DFT results

In_Ir in post-perovskite CaIrO₃ (1 of 6 replaced) was studied in r²SCAN+rVV10, where its density of states within about 0.4 eV of the Fermi level equals 0.498 states/eV per atom.